DFT results

1. α-AlF<sub>3</sub>(01-12), five-coordinated site, reaction Al(CF3COO)3* → Al vacancy + Al(CF3COO)3(g) at a top Al atom (originally bonded to 5 F), 1.92 nm² cell: HSE06-D3(BJ)//r2SCAN+rVV10 (remark: not checked against measurements; a state may be metastable) E<sub>des</sub> of the etch product 4.74 eV
2. a-ZrF<sub>4</sub>, reaction Zr(OCH3)4* → Zr vacancy + Zr(OCH3)4(g) at a top Zr atom (originally bonded to 6 F), 1.39 nm² cell: r2SCAN+rVV10 (remark: not checked against measurements; a state may be metastable; one site of one small amorphous model) E<sub>des</sub> of the etch product 3.67 eV
3. (01-12)-oriented InF<sub>3</sub> surface, reaction In(OH)3* → In vacancy + In(OH)3(g) at a top In atom (originally bonded to 6 F), 1.17 nm² cell: ωB97M-V//r2SCAN+rVV10 (remark: not checked against measurements) E<sub>des</sub> of the etch product 5.44 eV
4. fluorine-terminated m-HfO<sub>2</sub>(-111) with a F surface density of 18.3 nm⁻², reaction Hf(NH3)* + 4 F* → Hf vacancy + HfF4(NH3)(g) at a top Hf atom (originally bonded to 6 F; already out on the surface, 6.3 Å from its lattice site), in a rebuilt form of the surface, 1.31 nm² cell: RPBE//r2SCAN+rVV10 (remark: not checked against measurements; the surface has many rebuilt forms, and lower ones may exist; the surface is metastable, as it has a lower form) E<sub>des</sub> of the etch product 0.21 eV
5. β-ZrF4(100) with one added ZrF4 unit, reaction ZrBr2* + 2 F* → ZrF2Br2(g) at the added Zr atom (originally bonded to 6 F), 1.54 nm² cell: HSE06-D3(BJ)//r2SCAN+rVV10 (remark: not checked against measurements) E<sub>des</sub> of the etch product 1.45 eV